Calculated properties

LaMg2Ge (space group P4/mmm, #123) by DFT (r2SCAN) → atomic volume 24.8 Å3/atom
Au2Ga2SeS3 (space group C2) by DFT (r2SCAN) → atomic volume 22.4 Å3/atom